Simulation summary

Crystal; Symmetry; System; Method; Computed bandgap [eV]
AlB3N4; R3m; -; r²SCAN+D4; 3.5
Al4P3As; P3m1; (11-20) surface, 5.8 Å film; HSE06; 1.9
WPt3; Pmmn; -; HSEsol+SOC; 0.0
BaCdOS; P63mc; -; HISS; 3.5
Ta4Nb3VW4Mo4; Amm2; -; r2SCAN; 0.0
PtAu4Cu5; P4/mmm; -; r2SCAN; 0.0
CoAu3Ni3; Imm2; -; PBEsol+DMFT; 0.0
MgY2Ga2; P4/mbm; (100) surface, 14.6 Å film; vdW-DF3-opt2; 0.0